Calculated properties

## freestanding (101)-oriented HfO2 thin film 8 cation layers thick, cut from the ferroelectric orthorhombic Pca2_1 phase, polar axis c, in-plane lattice relaxed, with areas as cut, with 1 × (OH⁻ added on the positive face and H⁺ added on the negative face) per 36 Å² cell
r²SCAN+rVV10 results
remark: not checked against measurements; sensitive to the arrangement of H; the k-mesh can miss a band edge
electron affinity (from the bulk band edge, polarization's positive face): 1.38 eV
electron affinity (from the bulk band edge, polarization's negative face): 1.37 eV

## free-standing (001) slab of tetragonal (P42/nmc) ZrO2 with 6 cation layers, indexing cell: 3.6 × 3.6 × 5.2 Å, surface substitution: O → 2 F, count on each face: 2 per 26 Å² cell
HSE06 on r²SCAN+rVV10 geometries results
remark: not checked against measurements; it may have no barrier to the lower form; only metastable; the k-mesh can miss a band edge
electron affinity (from the bulk band edge, face with the higher vacuum level): 3.82 eV
electron affinity (from the bulk band edge, face with the lower vacuum level): 3.79 eV

## freestanding (001)-oriented monoclinic Hf0.5Zr0.5O2 (P21/c) thin film with a thickness of 6 cation layers, 1 × (2 N replacing 3 O) per 27 Å² on each of the two faces, Hf planes alternating with Zr planes
HSE06 on r²SCAN+rVV10 geometries results
remark: not checked against measurements; the k-mesh can miss a band edge
electron affinity (from the bulk band edge, face with the higher vacuum level): 3.35 eV
electron affinity (from the bulk band edge, face with the lower vacuum level): 3.25 eV